Simulation summary

rutile tin dioxide (space group P42/mnm), palladium substitutional on tin, charge -1, spin 1/2, about C2h symmetry, nucleus: Sn with 6 O at 2.05 to 2.09 Å, 3.68 Å from the atom with the most spin, mean of 2 alike
functional: DFT-HSE06
remark: rough, as it's sensitive to the k-mesh; the isotropic part lacks core polarization
A(¹¹⁹Sn) principal value (smallest in magnitude): -13.0 MHz
A(¹¹⁹Sn) principal value (middle in magnitude): -13.8 MHz
largest-magnitude ¹¹⁹Sn A-tensor principal component: -16.6 MHz